Calculated properties

Calculations on Sc<sub>3</sub>BPb in #221 with PBEsol yield a calculated bandgap of 0.00 eV. With LDA (VWN), we obtain for Li in Fm-3m a calculated bandgap of 0.00 eV. In experiments on Li (phase not stated), the band gap is 0 eV (a metal, no gap). Calculations on cubic lithium iodide (+1% uniaxial strain along [001]) with PBE yield a calculated bandgap of 4.01 eV. In the lab, unstrained LiI (rock salt, Fm-3m) shows a band gap of 6.1 eV (mostly low-temperature values). With rSCAN, we obtain for IrRu in #166 (on the lattice of RuNi) a calculated bandgap of 0.00 eV. Calculations on antifluorite rubidium telluride in #225 with PBE0@PBE yield a calculated bandgap of 3.39 eV. In the lab, Rb2Te (phase not stated) shows a band gap of 3.3 eV. Calculations on O3-sodium cobalt oxide in #166 with LDA (VWN) yield a calculated bandgap of 0.76 eV. Calculations on CSi<sub>7</sub> in #121 with GLLB-SC yield a calculated bandgap of 0.80 eV. Calculations on ordered CdS<sub>0.5</sub>Se<sub>0.5</sub> in #115 (+2% uniaxial strain along [001], other dimensions held) with HSE06@PBE yield a calculated bandgap of 1.56 eV. Calculations on GaAlNAs in #25 with PBE yield a calculated bandgap of 0.00 eV. With PBE0@PBE, we obtain for potassium bromide (KBr) in #225 (on the lattice of KCl) a calculated bandgap of 6.88 eV. Measurements on unstrained KBr (rock salt, Fm-3m) find a band gap of 7.4 eV (mostly low-temperature values). Calculations on GaAlN2 in P3m1 with HSE06@PBE yield a calculated bandgap of 4.21 eV. Calculations on SrNaAs in #189 with PBEsol yield a calculated bandgap of 0.87 eV.